Calculated properties

The bromine interstitial in titanium disilicide [Cmcm] (Br takes a site of Si and pushes that atom out, under 1 bar of Br2, if no compound forms) was studied in r²SCAN (remark: not checked against measurements; the lowest interstitial has a host atom off its site, which may take a high barrier to reach), where its base-10 logarithm of the solid solubility of bromine at 100 °C in atoms per matrix atom equals -104.3, its base-10 logarithm of the solid solubility of bromine at 400 °C in atoms per matrix atom equals -59.9 and its base-10 logarithm of the solid solubility of bromine at 800 °C in atoms per matrix atom equals -39.2.
Within RPBE, interstitial Br in Co [Fm-3m] (ferromagnetic, under 1 bar each of HBr and H2, if no compound forms) (remark: not checked against measurements; the small cell strains the interstitial, raising its energy) is found to have a base-10 logarithm of the solid solubility of bromine at 100 °C in atoms per matrix atom of -93.9, a base-10 logarithm of the solid solubility of bromine at 400 °C in atoms per matrix atom of -53.8 and a base-10 logarithm of the solid solubility of bromine at 800 °C in atoms per matrix atom of -35.0.
Within RPBE, the bound vacancy–bromine pair in nickel [Fm-3m] (ferromagnetic, vacancies in equilibrium, under 1 bar of Br2, if no compound forms) (remark: not checked against measurements) is found to have a base-10 logarithm of the solid solubility of bromine at 100 °C in atoms per matrix atom of -41.3, a base-10 logarithm of the solid solubility of bromine at 400 °C in atoms per matrix atom of -24.5 and a base-10 logarithm of the solid solubility of bromine at 800 °C in atoms per matrix atom of -16.7.